Computed values

- Ru [P6_3/mmc], O hopping between interstitial positions, at the top of the highest barrier on the 3D diffusion pathway, 3 Ru neighboring O: DFT-r2SCAN d_min(O-Ru) 1.87 Å, distance from O to the nearest ideal Ru lattice site 1.57 Å, oxygen hopping distance 1.62 Å